DFT results

r²SCAN gives the (11-21) surface of Y5Ga3 (space group P63/mcm) a surface formation energy of 1.19 J/m².
r2SCAN+U gives Mn3Cr3O8 (space group C2/m) a largest atom-resolved magnetic moment of 3.97 μB, a μ_0M_s of 0.23 T and an energetic preference for ferromagnetism over the lowest-lying alternative ordering of -26 meV per magnetic atom.
r²SCAN gives ThPd (space group Pnma) a calculated bandgap energy of 0.00 eV.
the Bethe-Salpeter equation (on r2SCAN's bands) gives alpha-Bi2O2(SeO3) a BSE binding energy of the lowest singlet exciton of 0.407 eV, an energy offset ΔE of the lowest optically bright exciton from the lowest singlet state of 0.000 meV, an energy difference ΔE between the first non-dark singlet state and the lowest singlet state of 0.000 meV, a first bright exciton's total oscillator strength of 0.83 per nm³ and an oscillator strength of the first bright exciton along its strongest polarization direction of 2.5 per nm³.
r2SCAN+rVV10 gives a (40-1)-oriented Y6C2N surface (space group C2/m) a surface formation energy of 1.17 J/m².
r²SCAN predicts that a (20-1)-oriented TiNb5 surface (space group C2/m) has a surface formation energy of 2.16 J/m².
r²SCAN gives CsAu2Sn2 (space group C2/m) an average volume per atom of 32.8 Å³/atom.
HSE gives Li2Ti7Nb6O30 (space group P3) a calculated bandgap energy of 3.93 eV.